Computed values

formula	symmetry	system	method	remark	result
IrNi5	Amm2	-	PBEsol	-	magnetic moment per atom 0.61 μB/atom
hafnium dioxide	-	film, in (100) orientation,, ca. 7 Å thick, outermost oxygen exchanged for sulfur	PBEsol	-	nearest-neighbor distance averaged over all atoms 2.168 angstrom; thickness between the outermost atoms 7.287 angstrom; nearest-neighbor distance between a substituted site and the rest of the film 2.507 angstrom
Ni6ZnSn	P-6m2, no. 187	Ag incorporated on the Ni sublattice (Ag_Ni) (site 2 of 2), 1 out of 18	LDA	doubtful	spin polarization ratio near the Fermi energy -7.86 %; net spin magnetization integrated over the cell 1.313 Bohr magnetons
Hf4AlGaN2	P2/m, no. 10	-	r2SCAN	-	volume 15.4 Å^3/atom